Compound  Case  Method  Remark  Result
N(CH3)2 adsorbates on θ-CuAl2(101) with Al/Cu termination  periodic surface cell of 1.41 square nanometres  r²SCAN+rVV10//rev-vdW-DF2  not checked against measurements; the surface itself rearranges; may be far too high, as forms that rebuild the surface were set aside  ΔEf per adsorbate at θ = 6.4 nm⁻² (ref. CH4(g), NH3(g), H2(g)) 1.93 eV
adsorbed layer of F atoms on Al-terminated NiAl(100)  periodic surface cell of 1.0 square nanometres  RPBE//rev-vdW-DF2  not checked against measurements  average formation energy per adsorbed species at 1.0 per square nanometre, relative to F2 in the gas phase -4.62 eV; average formation energy per adsorbed species at 4.0 per square nanometre, relative to F2 in the gas phase -4.50 eV; average formation energy per adsorbed species at 6.0 per square nanometre, relative to F2 in the gas phase -4.43 eV; average formation energy per adsorbed species at 8.0 per square nanometre, relative to F2 in the gas phase -4.43 eV; average formation energy per adsorbed species at 10.0 per square nanometre, relative to F2 in the gas phase -4.39 eV; average formation energy per adsorbed species at 12.1 per square nanometre, relative to F2 in the gas phase -4.35 eV
NH2 adsorbed on the η2-phase CuAl (001) surface, Al/Cu-terminated, in the b < c < a cell setting  periodic surface cell of 1.23 square nanometres  RPBE//rev-vdW-DF2  not checked against measurements; at best metastable in rev-vdW-DF2; may be far too high, as forms that rebuild the surface were set aside  mean energy of formation per adsorbate from NH3(g) and H2(g) at 12.2 per nm² 0.07 eV
atomic hydrogen adsorbed as a layer on Rh(100)  periodic surface cell of 1.16 square nanometres  optB88-vdW//rev-vdW-DF2  -  average formation energy per adsorbed species at 16.3 per square nanometre, relative to H2 in the gas phase -0.41 eV; average formation energy per adsorbed species at 21.5 per square nanometre, relative to H2 in the gas phase -0.37 eV; average formation energy per adsorbed species at 23.2 per square nanometre, relative to H2 in the gas phase -0.35 eV